DFT results

| Formula | Symmetry | Case | Functional | Remark | Surface energy γ [J/m²] |
|---|---|---|---|---|---|
| pyrite-type palladium diselenide(010) surface | - | d_slab = 9.4 Å | revPBE | doubtful: it includes the strain energy of another functional's geometry | -0.10 |
| ThRu₂Ge₂(100) surface | I4/mmm | d_slab = 8.5 Å | CHGNet 0.3.0 (machine-learned potential) | - | 0.87 |
| NbWSi4 | Cmmm | (100) surface, 6.8 Å film | GGA-PBEsol | - | 2.42 |
| MoPt₂(001) surface | Immm | d_slab = 16.7 Å | MEAM (force field) | - | 2.65 |